DFT results

PBEsol run on Ga3AlO6 [Cm], +1.5% biaxial strain in the (001) plane finished: lattice parameter along the a axis = 12.33 angstrom, lattice parameter b = 3.052 angstrom, lattice parameter c = 5.730 angstrom, mass density = 5.275 g cm⁻³, average nearest-neighbor distance = 1.867 angstrom, shortest O–neighbor distance in the first coordination shell = 1.837 angstrom
PBE run on trigonal InAlGa2N2As2 [P3m1] finished: lattice parameter along the a axis = 3.670 angstrom, lattice parameter c = 12.62 angstrom, mass density = 5.182 g cm⁻³, average nearest-neighbor distance = 2.176 angstrom
r2SCAN run on monoclinic Co3NiSi8 (cobalt nickel silicide) [C2/m], +0.5% uniaxial strain along [010] finished: lattice parameter along the a axis = 12.49 angstrom, lattice parameter b = 3.780 angstrom, lattice parameter c = 6.500 angstrom, mass density = 5.060 g cm⁻³, average nearest-neighbor distance = 2.294 angstrom, shortest Co–neighbor distance in the first coordination shell = 2.285 angstrom
PBE run on rhombohedral GaAlO3 (gallium aluminum oxide) [R-3], +1.5% biaxial strain in the (0001) plane finished: lattice parameter along the a axis = 5.006 angstrom, lattice parameter c = 13.29 angstrom, mass density = 4.997 g cm⁻³, average nearest-neighbor distance = 1.917 angstrom, shortest O–neighbor distance in the first coordination shell = 1.908 angstrom, largest O–ligand distance in the first coordination shell = 2.146 angstrom